Simulation summary

Task: estimate the r2SCAN meta-GGA result for the point defect Te_{S} in a sheet of Bi1 In1 S1 (1 in 12).
Answer: conduction band minimum below the vacuum level 3.40 eV

Task: estimate the HSE03+SOC result for the (11-20) surface plane of rhombohedral ordered Ga0.25Al0.75P0.25Sb0.75 (space group R3m) (6.4 Å film) (remark: doubtful: this k-mesh is coarse for a metal).
Answer: conduction band minimum below the vacuum level 4.79 eV

Q: What does HSEsol give for an atomically thin sheet of rhombohedral Br1 H1 I1 Y1 (space group R3m) (2 layers) (remark: doubtful)?
A: The conduction band minimum below the vacuum level is 2.78 eV.

Task: estimate the HSE06 hybrid DFT result for the (311) surface plane of fluorite CaF2 (21.2 Å film).
Answer: conduction band minimum below the vacuum level 1.20 eV